We ran r²SCAN+rVV10 on USnTe4 in Imm2 and found that its enthalpy of formation is -0.61 eV/atom.

When B2 NbRu in Pm-3m is calculated with r2SCAN, the enthalpy of formation is -0.21 eV/atom.

When Cs₄CdSe₃ in P6̄, #174 is calculated with r2SCAN, the enthalpy of formation is -1.18 eV/atom.

When Li₂BeS₂ in Ibam, #72 is calculated with r²SCAN+rVV10, the enthalpy of formation is -1.33 eV/atom.

When CuTcO₄ in I4̄, #82 is calculated with r2SCAN, the enthalpy of formation is -1.25 eV/atom.

We ran r2SCAN on Pb2CuF6 in P21 and found that its enthalpy of formation is -2.30 eV/atom.

When Bi₂HgTe₄ in P3m1, #156 is calculated with r²SCAN+rVV10, the enthalpy of formation is -0.20 eV/atom.

When LaAlSi₂ in P3̄m1, #164 is calculated with r2SCAN, the enthalpy of formation is -0.56 eV/atom.

When Ni₃Zn in Pm3̄m, #221 is calculated with r2SCAN, the enthalpy of formation is -0.10 eV/atom.

We ran r2SCAN on Lu₂Rh₃Ge in Cmcm, #63 and found that its enthalpy of formation is -0.93 eV/atom.

When FeRuP in Pnma (no spin) is calculated with r2SCAN, the enthalpy of formation is -0.33 eV/atom.

We ran PBE on Dion–Jacobson CsBa₂Nb₃O₁₀ and found that its enthalpy of formation is -2.79 eV/atom.

We ran r2SCAN on Cs₂Ni₃Tl₂In₅ in P6/mmm, #191 (treated as non-magnetic) and found that its enthalpy of formation is -0.18 eV/atom.

We ran r²SCAN+rVV10 on Na3Mo2Br9 in P1 and found that its enthalpy of formation is -1.17 eV/atom.

When Zr₂WCo₃ in R3̄m, #166 is calculated with r2SCAN, the enthalpy of formation is -0.13 eV/atom.

We ran r2SCAN on In4PbBi5 in R3m (no spin) and found that its enthalpy of formation is -0.04 eV/atom.